First-principles data

K2Pd3Te4(110) (space group Fmmm), film thickness 11.4 Å
functional: GGA-PBEsol
remark: doubtful
work function: 4.24 eV

Ta3V2C5(100) (space group C2/m), film thickness 13.3 Å
functional: HSE06 hybrid DFT
work function: 4.18 eV

La2Rh2In(100) (space group P4/mbm), film thickness 3.8 Å
functional: MS-B86bl
remark: doubtful
work function: 2.13 eV

LaIr2GaGe(100) (space group P4/nmm), film thickness 8.4 Å
functional: HISS
work function: 3.83 eV

ZrGe (space group Pnma), (001) surface, 10.7 Å film
functional: HSE06 hybrid DFT
work function: 3.74 eV

Sr2Ti2Bi2OF2(100) (space group I4/mmm), film thickness 6.1 Å
functional: BEEF-vdW
work function: 3.26 eV

Nb2RhS6, neutral V_{S} (site 1 of 3) in a sheet, periodic cell with 45 atoms
functional: HSE06 hybrid DFT
remark: doubtful
work function: 6.01 eV

YCoGa (space group P-62m), (10-10) surface, 17.9 Å film
functional: SOGGA
work function: 3.04 eV

Zr2Ge, slab model of the (101) surface, thickness t ≈ 10 Å
functional: GGA-PBEsol
work function: 3.48 eV

WMo2Se6, neutral V_{Mo} (site 1 of 2) in a sheet, periodic cell with 27 atoms
functional: LAK
work function: 5.04 eV

MgSc3Ru2 (space group P4/mmm), (110) surface, 6.8 Å film
functional: r2SCAN+D3(BJ)-ATM
work function: 3.92 eV

Sr2Pt2Al3(001) (space group C2/m), film thickness 19.4 Å
functional: GGA-PBEsol
work function: 3.37 eV

MnFe2Ni2 (space group P4/mmm), (110) surface, 3.5 Å film
functional: HSE06 hybrid DFT
work function: 4.11 eV

BaScSn (space group P4/nmm), (100) surface, 5.0 Å film
functional: HSE06 hybrid DFT
work function: 2.69 eV

Ta3Cr(110) (space group P4/mmm), film thickness 6.7 Å
functional: HSE06 hybrid DFT
work function: 4.83 eV

IrCoAl2, slab model of the (110) surface, thickness ≈ 10 Å, Ge substituted for the outermost Al
functional: vdW-DF2
work function: 5.07 eV

CrCoP(001) (space group Pnma), film thickness 9.9 Å
functional: r2SCAN meta-GGA
remark: doubtful
work function: 4.41 eV

CoAl3(100) (space group P42/mnm), film thickness 15.5 Å
functional: DFT-LDA
work function: 4.49 eV

Hf4O, slab model of the (010) surface, thickness ≈ 14 Å, Zr substituted for the outermost Hf
functional: r2SCAN meta-GGA
work function: 3.27 eV

MgSc2Se(11-20) (space group R-3m), film thickness 9.0 Å
functional: r2SCAN meta-GGA
work function: 3.20 eV

HfNb2Ge(001) (space group Cmcm), film thickness 8.1 Å
functional: HSE06 hybrid DFT
work function: 4.18 eV

WCr(110) (space group Pm-3m), film thickness 6.4 Å
functional: GGA-PBEsol
work function: 4.91 eV

Y2Sc2CSb2(100) (space group I4/mmm), film thickness 11.1 Å
functional: GGA-PBEsol
work function: 3.35 eV

Pt4NiAg(110) (space group P4/mmm), film thickness 7.8 Å
functional: r2SCAN meta-GGA
remark: doubtful
work function: 5.24 eV